First-principles data

compound & space group & system & theory & remark & result \\
\hline
amorphous indium zinc oxide (In:Zn = 1:3 in atomic ratio) with interstitial hydrogen & - & structure 4, 153 atoms per cell & HSE06 + transition-state theory with r²SCAN prefactors & a learned potential made the glass; the activation energy is too high, to judge by measurements & log10 of the defect's diffusivity in cm²/s (charge +1, at 100 °C) -14.4 \\
adsorbate-free Co(0001) surface & - & ordered monolayer of the phosphonic acid C18H39O3P (R-PO(OH)2 → RPO3* + H2, R = octadecyl), Γ = 4.76 molecules nm⁻², 1/cell & r²SCAN+rVV10 on rev-vdW-DF2 geometries & not checked against measurements; uncertain by about 0.2 μB & change in the ferromagnetic slab's spin moment on coating 0.9 μB per molecule \\
a Ge vacancy near the interface of SiO2 on Si0.75Ge0.25(110) strained to Si & - & 8.7 Å into the Si0.75Ge0.25 from interface 1, at a site bonded to 2 Ge + 2 Si & r2SCAN & one site in one model; shallow levels aren't counted & stable charge with the Fermi level at the VBM of Si0.75Ge0.25 0.00 e; stable charge with the Fermi level at the CBM of Si0.75Ge0.25 -1 e \\
organosilicate glass (SiCOH) with CH2 as a quarter of its bridges (modelled as Si32C16O48H32) & - & reaction Si-O + H2S → Si-SH + H-O of one molecule with one Si-O bond, at one 1.64 Å bond picked for a low transition state, with the attacked Si bonded to 3 O and 1 C, and the leaving O to 2 Si at an angle of 135° to the bond & r²SCAN+rVV10 & this method missed its lab check on reaction energies; the glass is a bond-switching model & reaction energy (from the free gas and the empty glass, negative if favourable) 0.68 eV \\
cation-codoped polar orthorhombic HfO$_2$ containing Mg (6.25% of cation sites) and W (6.25% of cation sites) & - & zero pressure, one Hf$_{28}$Mg$_2$W$_2$O$_{64}$ SQS & r²SCAN+rVV10 & not checked against measurements & lattice constant a 5.223 Å; lattice constant b 4.996 Å; lattice constant c 5.032 Å \\
GaInS$_3$ quintuple layer of α-In$_2$Se$_3$ type (S-In-S-Ga-S from the top) & - & relative to the polar form with its fourfold metal at the bottom, AbCaB form (both metals sixfold, middle anion centred), own relaxed lattice & r²SCAN+rVV10 & not checked against measurements & energy relative to the polar form 471.29 meV per 5-atom cell \\
initially adsorbate-free p(2×2) asymmetric-dimer Si(100) slab with F added at an areal density of 13.5 nm⁻² & - & one impact of a neutral 35 eV Ar atom, θ = 0°, aim point 0.1 Å from the topmost Si atom, impact parameters 1.30 Å to F at 0.8 Å above the top and 1.50 Å to F at 0.6 Å above the top, T = 0 K, depth positive below the host's topmost atom and negative above & r²SCAN molecular dynamics & one trajectory, not a mean & depth of the projectile (at 53 fs) -1.53 Å; depth of the projectile (at 73.4 fs) -2.07 Å; depth of the projectile (at 92.7 fs) -2.64 Å; depth of the projectile (at 111.5 fs) -3.22 Å \\
Rh(ads) on Rh(111) (Zn precoverage: 11.9 atoms per nm²) & - & simulation cell of 1.01 nm² in the surface plane & RPBE//rev-vdW-DF2 & the same calculation in rev-vdW-DF2 missed its lab check on clean surfaces & formation energy (against Rh(s)) 0.15 eV; change in adsorption energy from the clean surface (positive if weaker) -1.21 eV \\
HfZrO$_4$ (HZO) & Pc & complex of Si replacing Hf and Sr replacing Hf, polar orthorhombic phase, Hf and Zr in alternate (001) planes, charge -1, spin 1/2, about C1 symmetry, nucleus: O with 1 O at 2.07 Å, 1 Hf at 2.14 Å and 2 Zr at 2.15 to 2.27 Å, with the most spin & HSE06 & this charge is never the stable one & net p spin on the atom (in its PAW sphere) 0.507 electrons \\
TS1 (aqueous Al–O cleavage by H$_2$PO$_4$⁻, Al(OH)$_2$(H$_2$O)-OAl(OH)$_2$(H$_2$O) cluster model of Al$_2$O$_3$) & - & 3 further explicit waters, etchant at 1 mol/L, a path on which the metal first binds the new group; at this point: Al-O forms and H transfer & ωB97M-V/SMD//B3LYP-D4 & - & Al-O Wiberg bond order (bond to the leaving group) 0.41; intrinsic atomic orbital charge on the central Al 1.49 e; intrinsic atomic orbital charge on the leaving O -0.89 e; Al-O Wiberg bond order (forming bond) 0.20 \\
TiSi (titanium monosilicide) & Pnma & S at a vacancy trap on the Ti sublattice, S coordinated by 1 Si + 4 Ti, Si host atoms displaced from ideal positions, incl. vacancy formation energy, S supplied by H$_2$S with H$_2$ given off, removed Ti referred to pure Ti & PBEsol on rescaled r²SCAN geometries & not checked against measurements & solution energy (without zero-point energy) 3.19 eV; solution energy (with zero-point energy from r2SCAN) 3.11 eV \\
AbC BcA-stacked parallel MgCl$_2$ bilayer & - & stacking written from the bottom layer up, anion sites capitalized & LDA & not checked against measurements & energy relative to AbC AbC stacking 0.07 meV per unit cell; interlayer spacing between the facing atomic planes 2.981 Å; interlayer shear mode of rigid layers 20.1 cm-1; interlayer breathing mode of rigid layers 43.8 cm-1 \\
(Be, Ti) co-doped layered hexagonal AlN with 25% Be and 25% Ti on the cation sites, layers held flat & - & zero pressure, one Al$_{24}$Be$_{12}$Ti$_{12}$N$_{48}$ SQS & r²SCAN+rVV10 & not checked against measurements & energy relative to the wurtzite phase 104.6 meV per formula unit \\
Co interstitial in a-SrTiO$_3$ & - & charge state +3, E$_F$ at midgap, averaged over the lowest-energy site of each cell & r²SCAN+rVV10 on r²SCAN geometries & not checked against measurements; a learned potential made the glass & solution energy (against bulk Co) 0.81 eV; solution energy (against a free Co atom) -4.08 eV \\
wurtzite AlN & P63mc & Os on Al's site, charge +2, spin 1/2, about Cs symmetry, nucleus: Os with 4 N at 1.87 to 2.01 Å, part of the defect and with the most spin & DD-PBE0 on HSE06 geometries & transition-metal guests' couplings missed their lab check; the orbital term is left out, and may be large; the isotropic part lacks core polarization & axial ¹⁸⁹Os hyperfine coupling b (A∥ = a + 2b) -72.1 MHz \\
diamond-cubic Ge & Fd-3m & Au on Ge's site, at the measured lattice, charge +1 & r2SCAN & such values missed their lab check; the ground state's spin is unsure; one k-point can split like atoms by about 0.3 eV & initial-state Ge 2p binding-energy shift from the perfect crystal (one atom 2.4 Å from the defect's centre) -0.50 eV; initial-state Ge 2p binding-energy shift from the perfect crystal (mean over 3 atoms 2.5 Å from the defect's centre) 0.18 eV; initial-state Ge 2p binding-energy shift from the perfect crystal (one atom 3.9 Å from the defect's centre) 0.20 eV; initial-state Ge 2p binding-energy shift from the perfect crystal (mean over 3 atoms 4.0 Å from the defect's centre, the lower in value of 2 sorts there) -0.04 eV; initial-state Ge 2p binding-energy shift from the perfect crystal (mean over 5 atoms 4.0 Å from the defect's centre, the higher in value of 2 sorts there) 0.19 eV; initial-state Ge 2p binding-energy shift from the perfect crystal (mean over 2 atoms 4.1 Å from the defect's centre) 0.01 eV \\